* H1 K1 Rb2 Te1 in P4/mmm: PBEsol ΔEf -0.68 eV/atom
* Ba2AuCuP2 (barium gold copper phosphide) in P-6m2: HSE06 ΔEf -0.92 eV/atom